{"compound": "isolated Na adatom on the clean (001) surface of tetragonal β-Mo2N-type W2N", "method": "rev-vdW-DF2", "remark": "the surface is metastable, as it has a lower form", "shortest distance to an N atom at the transition state of the lowest-barrier hop [angstrom]": 2.99, "perpendicular height at the transition state for the most favourable hop, referenced to the clean surface's highest atom [angstrom]": 2.51, "Bader charge at the saddle point of the lowest-barrier hop [e]": 0.69, "magnitude of the adatom's Hirshfeld magnetic moment (spin only) at the easiest hop's transition state [μB]": 0.00}
{"compound": "Ru(0001) with a quarter monolayer of atomic oxygen adsorbed at hcp hollows in a (2×2) arrangement", "system": "surface Ru atom (bonded to O and 9 Ru, and to Mo of the adsorbate; 1.1 Å below the adsorbate-free surface's top heavy atom) beside intact adsorbed Mo(C6H6)2, coverage 0.99 per nm²", "method": "PBEsol ΔSCF on r2SCAN+rVV10 geometries", "remark": "its lab check passed, but had no case like this; partly dissociated, with a bond stretched by over 18%; at best metastable, as a reacted form is lower; a bond of the surface opens", "binding energy of the Ru 3d5/2 photoemission line (zero at the Fermi level, calibrated using one measured line) [eV]": 280.00, "Ru 3d5/2 chemical shift referenced to the substrate's own Ru 3d5/2 line [eV]": 0.01}
{"compound": "molybdenite (MoS2)", "space_group": "P63/mmc, No. 194", "system": "defect pair of fluorine incorporated on the sulfur sublattice and tantalum incorporated on the molybdenum sublattice, 2H polytype, at the measured lattice, charge 0, atom: F with 1 Ta at 2.19 Å, 2 Mo at 2.22 to 2.23 Å and 1 S at 2.81 Å, part of the defect", "method": "HSE06 ΔSCF on r2SCAN geometries", "remark": "such values missed their lab check, which had only other elements", "F 1s core-level binding energy shift relative to substitutional F on the S site in charge state -1 [eV]": 2.42}
{"compound": "complex of one oxygen vacancy and 2 hydrogen atoms near the interface of Al2O3 on GaN(0001)", "system": "0.8 Å into the amorphous Al2O3 from interface 1, the Ga face, (0001), of GaN against Al2O3", "method": "r²SCAN", "remark": "one site in one model; a lower structure may be missing; not checked against measurements", "energy released on binding 2 free H atoms at constant charge +2 [eV]": 5.24, "binding energy w.r.t. 2 gas-phase H atoms (positive when bound), mid-gap Fermi level of GaN [eV]": 5.24}
{"compound": "gas-phase dissociative ionization e⁻ + Hf(NMe2)(OMe) → Hf(OMe) + NMe2⁺ (rearranged) + 2 e⁻", "method": "B2GP-PLYP-D3(BJ)//ωB97X-D3(BJ)", "remark": "not checked against measurements", "reaction threshold energy from thermochemistry at 0 K [eV]": 9.72}
{"compound": "orthorhombic Si2N2O", "space_group": "Cmc21, No. 36", "system": "nickel incorporated on the silicon sublattice, charge 0, spin 2, about C1 symmetry, nucleus: O with 1 Si at 1.60 Å and 1 Ni at 1.77 Å, 1.77 Å from the atom with the most spin", "method": "DD-PBE0 on HSE06 geometries", "¹⁷O Fermi contact term [MHz]": -19.7, "¹⁷O dipolar hyperfine coupling T (A∥ = a_iso + 2T) [MHz]": -3.83, "¹⁷O NQCC [MHz]": -3.94, "net spin within the atom's Voronoi cell [electrons]": 0.204}
{"compound": "acidic Ge–Si hydrolysis (cluster: GeH(SiH3)(OH)-SiH3, model for: SiGe, etchant: aq. H3O⁺)", "system": "3 further explicit waters, etchant at 1 mol/L, direct path with no adduct", "method": "PBE0-D3(BJ)/SMD//B3LYP-D4", "remark": "this method missed its lab check; a structure keeps a stray imaginary mode; probably too high, as the hydronium must stay beside the bond; ωB97M-V's barriers for Ge and SiGe are far above those from measured etch rates", "activation free energy at 25 °C (largest rise from the reactants or any earlier minimum) [kJ/mol]": 179.6, "decadic logarithm of the Eyring–Polanyi rate per bond in s⁻¹ at 25 °C with etchant at 1 mol dm⁻³": -18.7}
{"compound": "amorphous 1:2:1 indium-gallium-zinc oxide", "system": "H atom (neighbours Ga at 1.57 Å (which has 4 O); nearest O at 2.29 and 2.64 Å) at an O vacancy with one H 3.7 Å away (charge 0; as H on metal; the missing O was bonded to 1 In and 2 Ga; the metals nearest to the vacant site are In at 1.7 Å, Ga at 1.8 Å, In at 2.7 Å, Ga at 2.8 Å and Ga at 3.2 Å)", "method": "HSE06 on r2SCAN geometries", "remark": "a learned potential made the glass; it may ionize in a larger cell; this form is never the stable one in HSE06", "s contribution to the local spin moment in the PAW sphere [electrons]": 0.004}
{"compound": "a-InGaZnO4 with OH coverage of 6.9 nm⁻²", "system": "N atom (bonded to 2 C and Ga, and to Ga of the surface) of intact adsorbed Ga(NMe2)3, coverage 0.86 per nm²", "method": "PBEsol ΔSCF on r2SCAN+rVV10 geometries", "remark": "not checked against measurements; one small patch, and a learned potential made the glass; the surface is metastable, as it has a lower form; a bond of the surface opens", "core-level N 1s binding-energy shift (relative to N bonded to 2 C and Ga in gaseous Ga(NMe2)3) [eV]": 0.52}
{"compound": "(111) face of bare nickel", "system": "ordered monolayer of the thiol C12H23F3S (R-SH → RS* + ½ H2, R = 12,12,12-trifluorododecyl), 4.81 molecules per nm², 1 per cell", "method": "rev-vdW-DF2", "number of gauche dihedrals in the tail chains [per cell]": 0, "mean molecule–substrate bond count [per molecule]": 3, "average S–Ni bond length (molecule–surface) [angstrom]": 2.24}
{"compound": "reaction CHCHCCHCCH* + O* → CHCCHCCHC* + OH* on the Rh(100) surface", "method": "harmonic transition-state theory on r2SCAN+rVV10//rev-vdW-DF2", "remark": "the same calculation in rev-vdW-DF2 missed its lab check on barriers", "log10 of the forward rate coefficient in s⁻¹ per surface site at 200 °C, for unit coverages of the reactants": -0.1, "log10 of the forward rate coefficient in s⁻¹ per surface site at 300 °C, for unit coverages of the reactants": 2.1, "log10 of the forward rate coefficient in s⁻¹ per surface site at 400 °C, for unit coverages of the reactants": 3.6, "log₁₀(k_−1/s⁻¹), reverse step, per site with θ = 1 for each reacting adsorbate, T = 300 °C": 2.0}
{"compound": "monoclinic ZrO2", "space_group": "P21/c", "system": "Cl on O's site next to F on O's site, charge -1, spin 1/2, on the O site with 3 Zr at a mean 2.09 Å and the O site with 3 Zr at a mean 2.09 Å, about C1 symmetry, nucleus: Zr with 7 O at 2.06 to 2.29 Å, 3.26 Å from the atom with the most spin", "method": "DD-PBE0 on HSE06 geometries", "remark": "this charge is never the stable one", "net spin within the atom's Voronoi cell [electrons]": 0.082}
{"compound": "clean (0001) surface of cobalt", "system": "Cl atom (in Cl4W; bonded to W, and to 2 Co of the surface; Cl-W 2.43 Å, Cl-surface Co 2.49 to 2.55 Å) of reacted WCl6 (split into Cl4W (on Co) and 2 × Cl (on Co)), coverage 1.19 per nm²", "method": "RPBE ΔSCF on r2SCAN+rVV10 geometries", "remark": "not checked against measurements; other products may be lower", "Cl 2p3/2 binding energy shift relative to Cl bonded to W in gas-phase WCl6 (work function of the adsorbate-free surface added) [eV]": -1.71}
{"compound": "a-GaZnO (Ga:Zn = 1:2)", "system": "O atom (bonded to 4 Zn; 3.58 Å from the defect) at an O vacancy with one H 2.6 Å away (charge -1; as H on metal; the missing O was bonded to 4 Zn; the metals nearest to the vacant site are Zn at 1.5 Å, Zn at 1.6 Å, Zn at 1.8 Å, Zn at 2.1 Å and Zn at 3.5 Å)", "method": "HSE06 on r2SCAN geometries", "remark": "such values missed their lab check; a learned potential made the glass; metals trap two of the electrons, and in HSE06 such forms are almost never as stable as charge +1", "nuclear quadrupole coupling constant C_Q of ¹⁷O [MHz]": 3.00}
{"compound": "polar orthorhombic HfO2", "space_group": "Pca21, No. 29", "system": "defect pair of yttrium incorporated on the hafnium sublattice and zirconium incorporated on the hafnium sublattice, charge +1, spin 1, about C1 symmetry, nucleus: Zr with 7 O at 2.03 to 2.26 Å, part of the defect, 4.37 Å from the atom with the most spin", "method": "r2SCAN on HSE06 geometries", "remark": "the electron may be partly the host's own", "e²qQ/h (⁹¹Zr) [MHz]": -17.0, "net spin within the atom's Voronoi cell [electrons]": 0.000}
{"compound": "GaAlSb2", "space_group": "P-4m2", "system": "vanadium (V, which isn't a vacancy) on Al's site, an ordered alloy", "method": "HSE06", "remark": "this method missed its lab check on levels", "spectral width of the emission at room temperature (h⁺ capture, initial q = -1) [eV]": 0.21}
{"compound": "gas-phase protolysis MoCp2Cl2 + HCOOH → Mo(HCOO)CpCl2 + CpH", "method": "ωB97X-D3(BJ)", "reacting Mo-C bond length in reactant 1 [angstrom]": 2.22, "Mayer bond order of the reacting Mo-C bond in the first reactant": 2.61, "Hirshfeld stockholder charge of the first reactant's molybdenum atom [e]": 0.50, "r(H-O) for the reacting bond of reactant 2 [angstrom]": 0.97, "Mayer bond index for the H-O bond that reacts in the second reactant": 0.95}
{"compound": "rutile TiO2", "system": "defect pair of magnesium incorporated on the titanium sublattice and magnesium incorporated on the titanium sublattice, charge -1, spin 1/2, about C1 symmetry, nucleus: O with 1 O at 1.32 Å, 1 Mg at 2.07 Å and 1 Ti at 2.16 Å, with the most spin", "method": "HSE06", "remark": "this charge is never the stable one; the sign means little, as η is near 1", "¹⁷O NQCC [MHz]": -14.0, "asymmetry of the EFG tensor": 0.93}
{"compound": "C on O's site with added H near the interface of amorphous Al2O3 on bixbyite In2O3(001)", "system": "2.5 Å into the bixbyite In2O3 from interface 1", "method": "HSE06", "remark": "one site in one model; a metastable level; this method missed its lab check", "0/-1 thermodynamic transition level with respect to the VBM of bixbyite In2O3 [eV]": 2.26}
{"compound": "monoclinic ScAl7N8", "space_group": "Cm, No. 8", "system": "interstitial phosphorus, an ordered alloy", "method": "r2SCAN with HSE06 band edges", "remark": "a lower state may be missing; the guest may have taken a host atom's site; a further charge may be stable", "highest thermodynamically stable charge state [e]": 5}
{"compound": "amorphous Ga2O3", "system": "Ga atom (bonded to 5 O; to 4 O without the defect; 3.43 Å from the defect) at an O vacancy (charge +2; the missing O was bonded to 3 Ga; nearest metals Ga at 1.9 Å, Ga at 1.9 Å, Ga at 2.0 Å, Ga at 3.1 Å and Ga at 3.2 Å)", "method": "r²SCAN", "remark": "such values missed their lab check; a learned potential made the glass", "⁷¹Ga NMR quadrupolar coupling parameter C_Q [MHz]": 14.7, "asymmetry ηQ of the quadrupole coupling tensor": 0.29}
{"compound": "bixbyite In2O3", "space_group": "Ia-3, No. 206", "system": "molybdenum incorporated on the indium sublattice, charge +2, spin 1/2, on the In site with 6 O at a mean 2.19 Å, about C2 symmetry, nucleus: In with 6 O at 2.10 to 2.44 Å, 3.44 Å from the atom with the most spin, mean of 2 alike", "method": "DD-PBE0 on HSE06 geometries", "indium-115 quadrupole coupling constant eQV_zz/h [MHz]": -91.6, "net spin within the atom's Voronoi cell [electrons]": 0.001}
{"compound": "unmodified ZrN (100) surface", "system": "ordered monolayer of the phosphonic acid C8H19O3P (R-PO(OH)2 → RPO3H* + ½ H2, R = octyl), 4.77 molecules per nm², 1 per cell", "method": "BEEF-vdW on rev-vdW-DF2 geometries", "remark": "this kind of calculation missed its lab check; such changes were mostly too negative", "WF shift vs. uncoated substrate [eV]": 0.27}
{"compound": "Ge(111) surface with each topmost Ge atom bonded to one H atom", "system": "etch step (*Ge)GeH2Cl + HF(g) → *GeH + GeH2ClF(g) (HF breaking the last Ge-Ge back bond), 1.25 nm² cell", "method": "HSE06-D3(BJ)//r2SCAN+rVV10", "remark": "r2SCAN+rVV10 missed its lab check on barriers", "activation energy Ea with respect to the adsorbed reactant state [eV]": 2.07, "transition state energy ETS referenced to the free reactants [eV]": 1.79, "backward activation energy Ea,b (adsorbed products as reference) [eV]": 1.71}